Computed values

## TiMo3S7Se (space group P3m1)
PBE+D3(BJ) results
calculated bandgap energy: 0.00 eV